Crystal; Space group; System; Functional; Remark; Result
periodic bulk crystal of LaCl3; P63/m; etch reaction LaCl3(s) + 2 Hhfac(g) → LaCl(hfac)2(g) + 2 HCl(g); ωB97M-V//r2SCAN+rVV10; only r2SCAN+rVV10 has a lab check's verdict; overall reaction energy per removed atom 2.62 eV
CH2C(C)O* → CHC(C)O* + H* on Mo(111); -; -; harmonic transition-state theory on optB88-vdW//rev-vdW-DF2; the same calculation in rev-vdW-DF2 missed its lab check on barriers; "decadic logarithm of the forward rate coefficient in s⁻¹ at 200 °C 3.2; decadic logarithm of the forward rate coefficient in s⁻¹ at 300 °C 4.9; decadic logarithm of the forward rate coefficient in s⁻¹ at 400 °C 6.1; log10(k_rev/s⁻¹) at 300 °C, per site at unit coverages 3.4"
cubic GaP; -; vacant P site adjacent to a H interstitial defect, global-minimum configuration found for each charge state; r²SCAN; not checked against measurements; "lowest diagonal component of the elastic dipole tensor in its principal axes, for charge state -1 and a Fermi level at the valence band edge (positive if it swells the crystal) -16.1 eV; second-largest principal value of the elastic dipole tensor P_ij at q = -1 with the Fermi level at the valence band edge (positive sign for expansion) -4.4 eV; most positive principal value of the elastic dipole tensor for charge state -1, Fermi level pinned at the VBM (positive for an expansive defect) 1.6 eV"
alpha-quartz SiO2; -; F interstitial defect adjacent to a H interstitial defect, charge -1, spin 1/2, about C1 symmetry, nucleus: H with 1 Si at 2.18 Å and 3 O at 2.29 to 2.43 Å, part of the defect and with the most spin; r2SCAN on HSE06 geometries; this charge is never the stable one; "¹H Fermi contact coupling 1397 MHz; ¹H dipolar hyperfine coupling T (A∥ = a_iso + 2T) 3.18 MHz; local spin population from Voronoi analysis 0.795 electrons"
gas-phase reaction Hf(OtBu)4 + H2O → Hf(OH)(OtBu)3 + tBuOH; -; -; transition-state theory on ωB97M(2)//PBE0-D3(BJ); "not checked against measurements; the saddle lies below the separated products; the reactants first form a complex; the barrier from the reactants' complex may be much higher"; "log10 of the reaction frequency per molecule (s⁻¹) in 100 Pa of co-reactant at 200 °C 0.4; log10 of the reaction frequency per molecule (s⁻¹) in 100 Pa of co-reactant at 300 °C 0.3; log10 of the reaction frequency per molecule (s⁻¹) in 100 Pa of co-reactant at 400 °C 0.2"
OH/H-terminated Si0.5Ge0.5(100) (OH on Si and H on Ge in each dimer, alternating sides of the row); -; etch step (*Ge)(*GeH)(*Si)Si(OH) + HBr(g) → (*Ge)(*GeH)SiBr(OH) + *SiH (HBr breaking the Si-Si back bond), central Si, starting bonds to O/Si/Ge/Ge = 1.66/2.36/2.40/2.47 Å, dissociation of the 2.36 Å bond, 1.22 nm² per cell; r2SCAN+rVV10; one random arrangement of the alloy; ZPE correction to the reactant adsorption energy 0.05 eV
tetragonal SnO2 (P42/mnm) with 4.17% of the Sn atoms replaced by Zr (1.1×10²¹ cm⁻³); -; periodic array of neutral dopants, at the undoped r2SCAN lattice, site symmetry mmm; r²SCAN; not checked against measurements; "mean NN distance d_NN of Zr 2.092 angstrom; shortest Zr nearest-neighbor distance 2.087 angstrom; longest bond distance from Zr to its first coordination shell 2.094 angstrom; displacement of the Zr atom from its ideal lattice site 0.00 angstrom; average bond length of the replaced host atom before doping 2.064 angstrom"
(11-20) surface of α-AlF3; -; reaction AlH* + F* + H2(g) → AlH2* + HF(g) at a top Al atom (originally bonded to 5 F), periodic surface cell, 1.39 nm² in area; HSE06-D3(BJ)//r2SCAN+rVV10; not checked against measurements; ΔE_rxn for the ligand-uptake step 2.11 eV
bare MgO(100) surface; -; recoil ejection of O from the surface, 1.41 nm² slab at 0 K, outermost O launched along the outward normal, 5 bonds to substrate Mg; r2SCAN molecular dynamics; not checked against measurements; "outward E_kin of O after escape (estimate for 11.16 eV recoil) 0.12 eV; outward E_kin of O after escape (estimate for 11.77 eV recoil) 0.65 eV; outward E_kin of O after escape (estimate for 13.62 eV recoil) 2.64 eV"
the aqueous reaction Si(NH2)(SiH3)2(NHSiH3) + H2O → SiH3(NH2) + Si(OH)(NH2)(SiH3)2; -; undissociated molecules at 1 mol/L in pure water, no explicit solvent; DLPNO-CCSD(T)/CBS//B3LYP-D4 plus ωB97M-V/SMD solvation; checked against only a few measurements; reaction Gibbs energy Δ_rG at 25 °C -33.0 kJ mol⁻¹
CO on fluorinated monoclinic ZrO2(-111) with 18.0 F/nm²; -; not dissociated, surface concentration 0.75E14 cm-2; ωB97M-V//r2SCAN+rVV10; "not checked against measurements; the surface is metastable, as it has a lower form"; adsorption energy, defined as E(adsorbate/surface) − E(surface) − E(free adsorbate) -0.37 eV
formation of Ru* and F* from RuF* on the Ru(0001) surface with B preadsorbed at an areal density of 23.6 nm⁻²; -; slab area 1.02 × 10⁻¹⁴ cm² per cell; harmonic transition-state theory on r2SCAN+rVV10//rev-vdW-DF2; "the same calculation in rev-vdW-DF2 missed its lab check on clean surfaces' barriers; the layer has a lower arrangement that the search missed; the search may have missed a lower arrangement of the layer; only an estimate, as no saddle converged"; "decadic logarithm of the forward rate coefficient in s⁻¹ at 200 °C 12.2; decadic logarithm of the forward rate coefficient in s⁻¹ at 300 °C 12.3; decadic logarithm of the forward rate coefficient in s⁻¹ at 400 °C 12.3"
amorphous 3:1:2 indium-gallium-zinc oxide; -; "Ga atom (bonded to 4 O; 3.77 Å from the defect) at interstitial H (charge +1; as a hydroxyl; nearest metals Zn at 2.3 Å, Zn at 2.3 Å, In at 2.6 Å, In at 2.9 Å and In at 3.0 Å)"; LAK on r2SCAN geometries; "such values missed their lab check; a learned potential made the glass; the sign means little, as η is near 1"; quadrupole interaction constant C_Q of the ⁷¹Ga nucleus 14.1 MHz
O-deficient, Y-doped monoclinic Hf0.5Zr0.5O2 (P21/c), 6.25% of cation sites holding Y and 1.56% of O sites empty for charge neutrality; -; zero external stress, random alloy modelled by one Hf15Zr15Y2O63 SQS; r2SCAN+rVV10; -; "CN_eff(Y) 6.8; average bond distance of Y to its bonded neighbors 2.266 angstrom; CN_eff(Hf) 6.6; average bond distance of Hf to its bonded neighbors 2.123 angstrom; CN_eff(Zr) 6.6; average bond distance of Zr to its bonded neighbors 2.138 angstrom"
monoclinic HfO2; -; Cr on the Hf site; HSE; "less sure for a partly filled d or f shell; a charge may not be stable; the host's gap may be too narrow; this method missed its lab check"; "charge-state transition level (+1/+2) referenced to the VBM 0.24 eV; charge-state transition level (+1/+2) under the CBM 5.45 eV"
amorphous In-Ga-Zn oxide (In:Ga:Zn = 1:1:2); -; Zn atom (bonded to 4 O at 1.87 to 2.12 Å), defect-free, quenched sample 6; HSE06 on r2SCAN geometries; "such values missed their lab check; a learned potential made the glass"; zinc-67 quadrupolar coupling C_Q 26.4 MHz